Calculated properties

When Sc$_2$Te$_3$ (R$\bar{3}$) is calculated with WC, the C44 is 31.09 GPa, the Poisson's ratio (Voigt–Reuss–Hill average) is 0.222, the longitudinal wave velocity of the polycrystalline aggregate is 3.717 km/s, the aggregate shear-wave velocity V$_S$ is 2.222 km/s and the Θ$_D$ (elastic) is 238.1 K.

We ran r2SCAN on S incorporated on the C sublattice (S$_\text{C}$) (next to 6 Zr) in Al$_4$C$_5$Zr$_2$ (C2/m) (sublattice concentration 1/15) and found that its density of states within about 0.4 eV of the Fermi energy is 0.135 states/eV per atom.

We ran PET-MAD-S 1.6 (machine-learned potential) on AgAu$_3$Sn$_3$ (R$\bar{3}$) and found that its bulk elastic modulus is 65 GPa.

When the (11$\bar{2}$0) face of Co$_4$Ir$_3$ (R$\bar{3}$m) (slab thickness = 5.2 Å) is calculated with LDA, the density of states within about 0.2 eV of the Fermi energy is 1.547 states/eV per atom, the spin polarisation in the vicinity of the Fermi level is -18.38 % and the maximum local spin moment is 1.843 μB.